When an O–Hf defect pair (Oᵢ–Hf_In) in c-diindium trioxide (charge 0, spin 1/2, on the In site with 6 O at a mean 2.19 Å, about C1 symmetry, nucleus: In with 6 O at 2.12 to 2.27 Å, 2.58 Å from the atom with the most spin) is calculated with r2SCAN on HSE06 geometries (remark: this charge is never the stable one; the sign means little, as η is near 1), the quadrupole coupling eQVzz/h of ¹¹⁵In is -151 MHz.